Simulation summary

the gas-phase dissociative electron attachment e⁻ + RuCpEt(CO) → RuCp(CO) + C2H5⁻ by PBE0-D3(BJ)//ωB97X-D3(BJ) (remark: not checked against measurements) -> thermochemical threshold energy at 0 K 3.31 eV
the gas-phase dissociative ionization e⁻ + IrH(PF3) → IrH + PF3⁺ + 2 e⁻ by PBE0-D3(BJ)//ωB97X-D3(BJ) (remark: not checked against measurements; includes a large, rough spin-orbit shift) -> thermochemical threshold energy at 0 K 13.48 eV
the gas-phase dissociative electron attachment e⁻ + GaMe(NiPr2) → Ga(NiPr2) + CH3⁻ by r2SCAN-D4//ωB97X-D3(BJ) (remark: not checked against measurements) -> thermochemical threshold energy at 0 K 1.14 eV
the gas-phase dissociative ionization e⁻ + Al(nPr)Cl2 → Al(nPr)Cl⁺ + Cl + 2 e⁻ by B2GP-PLYP-D3(BJ)//ωB97X-D3(BJ) (remark: not checked against measurements) -> thermochemical threshold energy at 0 K 11.61 eV
the gas-phase ion-pair formation e⁻ + BMe3(NH3) → BMe2(NH3)⁺ + CH3⁻ + e⁻ by CCSD(T)//ωB97X-D3(BJ) (remark: not checked against measurements) -> thermochemical threshold energy at 0 K 8.69 eV
gas-phase dissociative ionization e⁻ + Ir(C5Me5)(cod) → Ir(C5Me5)⁺ + cod + 2 e⁻, cod: 1,5-cyclooctadiene by r2SCAN-D4//ωB97X-D3(BJ) (remark: not checked against measurements) -> thermochemical threshold energy at 0 K 10.84 eV
gas-phase dissociative ionization e⁻ + MoCpMe2 → MoCpMe + CH3⁺ + 2 e⁻ by B2GP-PLYP-D3(BJ)//ωB97X-D3(BJ) (remark: not checked against measurements; a ground state's spin is unsure) -> thermochemical threshold energy at 0 K 12.01 eV
the gas-phase dissociative ionization e⁻ + GaEt → Ga⁺ + C2H5 + 2 e⁻ by r2SCAN-D4//ωB97X-D3(BJ) (remark: not checked against measurements) -> thermochemical threshold energy at 0 K 8.37 eV
the gas-phase dissociative ionization e⁻ + SiF2(OSiH3) → SiF2 + SiH3O⁺ (rearranged) + 2 e⁻ by r2SCAN-D4//ωB97X-D3(BJ) (remark: not checked against measurements) -> thermochemical threshold energy at 0 K 10.16 eV
the gas-phase ion-pair formation e⁻ + SiH3(SMe) → SiH2(SMe)⁺ + H⁻ + e⁻ by r2SCAN-D4//ωB97X-D3(BJ) (remark: not checked against measurements) -> thermochemical threshold energy at 0 K 10.00 eV
formation of the AsHBr⁺/H⁻ ion pair in electron collisions with free AsH2Br molecules by CCSD(T)//ωB97X-D3(BJ) (remark: not checked against measurements) -> thermochemical threshold energy at 0 K 10.94 eV
gas-phase ion-pair formation e⁻ + InMeBr2 → InBr2⁻ + CH3⁺ + e⁻ by ωB97M-V//ωB97X-D3(BJ) (remark: not checked against measurements) -> thermochemical threshold energy at 0 K 9.07 eV
gas-phase ion-pair formation e⁻ + Ta(SiMe3)Cl4 → TaCl4⁻ + SiMe3⁺ + e⁻ by PBE0-D3(BJ)//ωB97X-D3(BJ) (remark: not checked against measurements; a ground state's spin is unsure) -> thermochemical threshold energy at 0 K 6.51 eV
gas-phase dissociative electron attachment e⁻ + Ru(CO)(CNMe) → Ru(CNMe)⁻ + CO, CNMe: methyl isocyanide by ωB97M-V//ωB97X-D3(BJ) (remark: not checked against measurements; a ground state's spin is unsure) -> thermochemical threshold energy at 0 K 1.02 eV
loss of H⁻ from LaH2(NH2) on gas-phase electron attachment to leave neutral LaH(NH2) by ωB97M-V//ωB97X-D3(BJ) (remark: not checked against measurements) -> thermochemical threshold energy at 0 K 2.28 eV
gas-phase ion-pair formation e⁻ + MgMe(NH2) → Mg(NH2)⁺ + CH3⁻ + e⁻ by B2GP-PLYP-D3(BJ)//ωB97X-D3(BJ) (remark: not checked against measurements) -> thermochemical threshold energy at 0 K 9.83 eV